We ran r2SCAN+rVV10 on CHF3 adsorbed on bare InP(110) (coverage 0.68 per nm², intact) (remark: this method missed its lab check) and found that its E_ads (negative for stable adsorption) is -0.36 eV.

We ran r²SCAN on an ordered alloy with Sc on 1 of 16 Ru sites in Ru (space group P63/mmc) (neutral Ru15Sc cell of symmetry P-6m2, in tension along [0001], other stresses relaxed) (remark: run without spin, though a magnetic state lies lower at the highest stress) and found that its E_strain at tensile strain ε = 1% is 2.0 meV atom⁻¹, its E_strain at tensile strain ε = 2.5% is 12.1 meV atom⁻¹, its E_strain at tensile strain ε = 5% is 45.3 meV atom⁻¹, its E_strain at tensile strain ε = 7.5% is 94.9 meV atom⁻¹, its E_strain at tensile strain ε = 10% is 154.9 meV atom⁻¹ and its E_strain at tensile strain ε = 12.5% is 218.4 meV atom⁻¹.

We ran r²SCAN on Ti_Ni at the Σ3 (111)[1-10] STGB in fluorite-structured NiSi₂ (solute swapped for a Ni atom 0.9 Å from the plane of the boundary, one per 0.88 nm² of boundary area) (remark: not checked against measurements; a lower, rearranged form isn't counted; the solute relaxes over 1 Å off that site) and found that its segregation energy from its most stable form, off the lattice sites beside an empty Ni site, in bulk NiSi2 (negative if bound) is -0.90 eV.

We ran r²SCAN on an In atom (bonded to 6 O; 3.38 Å from the defect) at interstitial H (charge -1; as a hydroxyl; nearest metals In at 2.4 Å, In at 2.5 Å, Zn at 2.6 Å, Zn at 2.8 Å and In at 3.0 Å) in In-Zn-O in the amorphous phase (In:Zn at. ratio 1:3) (remark: not checked against measurements; a learned potential made the glass; it may ionize in a larger cell; metals trap two of the electrons, and in HSE06 such forms are almost never as stable as charge +1; without the cell's charged background, about 0.2 eV higher per unit of positive charge; with the core hole its sign may differ) and found that its initial-state In 1s binding energy relative to the average for indium in the defect-free film is 0.07 eV and its initial-state In 1s core-level binding energy shift relative to the same atom in the defect-free structure is 0.05 eV.

We ran HSE06 ΔSCF on r2SCAN geometries on the F_O-Al_Hf associate in ordered Hf₀.₅Zr₀.₅O₂ (space group #7) (polar orthorhombic phase, Hf and Zr in alternate (001) planes, charge -2, on the O site with 2 Hf at 2.04 to 2.13 Å and 1 Zr at 2.17 Å, atom: Al with 5 O at 1.89 to 2.00 Å and 1 F at 1.92 Å, part of the defect) (remark: such values missed their lab check, which had only other elements) and found that its ΔE_B(Al 2p) relative to Al_Hf (q = -1) is 0.04 eV.

We ran r²SCAN on a Ga atom (bonded to 4 O; to 5 O without the defect; 2.42 Å from the defect) at an O vacancy (charge +2; the missing O was bonded to 3 Ga and 1 Zn; nearest metals Zn at 2.3 Å, Ga at 2.4 Å, Ga at 2.5 Å, Ga at 2.6 Å and Ga at 3.2 Å) in amorphous Ga-Zn oxide (Ga:Zn = 5:1) (remark: such values missed their lab check; a learned potential made the glass; includes a lasting rearrangement of the glass) and found that its ⁷¹Ga quadrupole coupling C_Q (eQV_zz/h) is 25.3 MHz and its electric field gradient asymmetry parameter is 0.14.

We ran G0W0@ωB97X-D3(BJ)//ωB97X-D3(BJ) on gaseous C5F12 (name: perfluoropentane) (remark: not checked against measurements) and found that its binding energy of the occupied level numbered 12 from the HOMO, degenerate sets counted once is 20.3 eV, its binding energy of the occupied level numbered 13 from the HOMO, degenerate sets counted once is 20.7 eV, its binding energy of the occupied level numbered 14 from the HOMO, degenerate sets counted once is 21.5 eV, its binding energy of the occupied level numbered 15 from the HOMO, degenerate sets counted once is 21.9 eV, its binding energy of the occupied level numbered 16 from the HOMO, degenerate sets counted once is 23.1 eV and its binding energy of the occupied level numbered 17 from the HOMO, degenerate sets counted once is 23.8 eV.

We ran harmonic transition-state theory on r2SCAN+rVV10//rev-vdW-DF2 on CH₃CHCH₂N(CH₃)CH₃(ads) → CH₃N(CH₃)CH₂CHCH₂(ads) + H(ads) on Al/Cu-terminated θ-CuAl₂(101) (remark: the same calculation in rev-vdW-DF2 missed its lab check on barriers) and found that its base-10 logarithm of the forward reaction rate constant in s⁻¹ at 200 °C is -1.7, its base-10 logarithm of the forward reaction rate constant in s⁻¹ at 300 °C is 0.8, its base-10 logarithm of the forward reaction rate constant in s⁻¹ at 400 °C is 2.7 and its log10 of the reverse rate constant in s⁻¹ at 300 °C, per site at unit coverages is -0.7.

We ran r2SCAN+rVV10 on the reaction CH3* → CH3(g) (desorption of a radical) at a surface C atom on otherwise hydrogen-terminated diamond(110) (H adsorbed on a neighbouring C atom, 1.07 nm² slab cell) (remark: not checked against measurements) and found that its E_des is 2.69 eV.

We ran PBEsol on r2SCAN geometries on substitutional Mg on the Ni site in amorphous Ni₆₀Nb₄₀ (sample mean, one value per site) (remark: not checked against measurements; a learned potential made the glass; only 2 sites gave a value) and found that its substitution energy relative to bulk Mg and bulk Ni is 1.44 eV.

When an In atom (bonded to 4 O at 2.14 to 2.44 Å and 1 Ga at 2.71 Å; 1.9 Å from the defect's centre; 0.3 Å into the amorphous In3GaZn2O8 from the interface) at an O vacancy (charge 0; 1.1 Å into the amorphous In3GaZn2O8 from the interface) in a stack of a-Al₂O₃/a-In₃GaZn₂O₈ stack is calculated with PBEsol ΔSCF on HSE06 geometries (remark: atoms' shifts narrowly missed their lab check; one small model of the interface; includes a wider rearrangement of the stack; atoms move off their sites), the In 3d CLS vs. the same atom with the defect absent is -0.33 eV, the initial-state term of ΔE_B(In 3d) relative to the same atom in the defect-free model is 0.17 eV and the final-state relaxation contribution to the In 3d BE shift vs. the same atom with no defect is -0.50 eV.

We ran HSE on Cr_Ge in Ge (germanium) (at the measured lattice, charge 0, spin 1, about Td symmetry, nucleus: Ge with 3 Ge at 2.45 Å and 1 Cr at 2.48 Å, 2.48 Å from the atom with the most spin, mean of 4 alike) (remark: may be spin-contaminated; the isotropic part lacks core polarization) and found that its ⁷³Ge hyperfine principal value A_1 (ordered by increasing magnitude) is 35.4 MHz, its intermediate-magnitude principal value of the ⁷³Ge hyperfine tensor is 35.4 MHz and its principal component of A(⁷³Ge) with the largest absolute value is 50.8 MHz.

When an In atom (bonded to 6 O at 2.08 to 2.30 Å) in amorphous In-Ga-Zn oxide (In:Ga:Zn = 2:3:1) (defect-free, quenched sample 5) is calculated with HSE06 on r2SCAN geometries (remark: such values missed their lab check, which had only other elements; a learned potential made the glass; the sign means little, as η is near 1), the QCC C_Q for In-115 is -270 MHz.

When a free-standing ZrO₂ slab (parent phase: polar orthorhombic Pca21, orientation: (101), cation layers: 7) (bulk polarization along c, pristine surfaces) is calculated with r2SCAN+rVV10 (remark: not checked against measurements; it may have no barrier to the lower form; only metastable; the k-mesh can miss a band edge), the electron affinity of the positive polar surface is 1.75 eV and the calculated E_g (counting any surface states) is 3.15 eV.

We ran r²SCAN on an O atom (bonded to 1 In and 2 Zn; 3.38 Å from the defect) at an O vacancy (charge +2; the missing O was bonded to 1 In and 3 Zn; nearest metals Zn at 2.0 Å, Zn at 2.5 Å, In at 2.5 Å, Zn at 2.9 Å and Zn at 3.2 Å) in amorphous InGaZnO4 of low density (4.75 g/cm³) (remark: such values missed their lab check; a learned potential made the glass) and found that its NQCC C_Q for ¹⁷O is 5.30 MHz and its electric field gradient asymmetry parameter is 0.37.

When the v_Ga-N_P associate in GaP (gallium phosphide) (defect charge -1, total spin 1, approximate point group C3v) is calculated with r2SCAN on HSE06 geometries (remark: such values missed their lab check; not corrected for spin contamination), the electron spin dipole-dipole part of the fine-structure parameter D is 765 MHz and the magnitude of the zero-field splitting parameter E (spin-spin contribution only) is 0.00 MHz.